DFT results

1. perovskite polymorph of CdTiO3, stress-free, space group Pna21, pseudocubic axes a ≤ b ≤ c: r2SCAN+rVV10 (remark: not checked against measurements; from finite fields, so perhaps 2-3% low) electronic dielectric constant along a 6.27, ε^∞_bb 6.27, high-frequency dielectric constant along c 6.08
2. perovskite SrTiO3:Ba (7 Ba_Sr per 8 f.u.), one quasi-random cell, stress-free, space group R3m, pseudocubic axes a ≤ b ≤ c: DFT-PBEsol (remark: the same calculation in PBEsol on the r2SCAN+rVV10 structure missed its lab check) electronic dielectric constant along a 6.04, ε^∞_bb 6.04, high-frequency dielectric constant along c 6.04